alpha-quartz silica in P3_221, Si vacancy defect (v_Si) / HSE06 (remark: v_Si(-3) may not be converged; v_Si(-4) may not be converged) / transition level above valence band (-3/-4) 5.43 eV / transition level below conduction band (-3/-4) 2.35 eV
MgSO4·H2O in C2/c, F incorporated on the O sublattice (F_O), Wyckoff 4e, x = 0, y = 0.88, z = 0.25 / HSE06 / transition level above valence band (+1/-1) 3.98 eV / transition level below conduction band (+1/-1) 3.69 eV